With r²SCAN+SOC, we obtain for a neutral $\mathrm{Vac_{Y}}$ center in tetragonal Ga$_{4}$Cu$_{3}$PdY$_{2}$ (space group P$\bar{4}$m2, #115) (30-atom supercell) a density of states within about 0.4 eV of the Fermi energy of 0.451 states/eV per atom. Calculations on SnSi3C (space group C2/m) with PBEsol yield a density of states within about 0.4 eV of the Fermi energy of 0.309 states/eV per atom. With r2SCAN, we obtain for a $\mathrm{Pb_{Ti}}$ center in tetragonal Au$_{2}$Ti (space group I4/mmm, #139) (1/9 substitution) a density of states within about 0.4 eV of the Fermi energy of 0.520 states/eV per atom, a spin polarization near E$_{F}$ of 36.08 %, a net spin magnetization integrated over the cell of 4.379 μB and a largest local magnetic moment (spin contribution) of 0.590 μB. With r2SCAN, we obtain for a neutral $\mathrm{Si_{Ge}}$ center (site 5 of 5) in monoclinic Sn$_{4}$SiGe$_{5}$ (space group Cm, #8) (30-atom supercell) a density of states within about 0.4 eV of the Fermi energy of 0.062 states/eV per atom.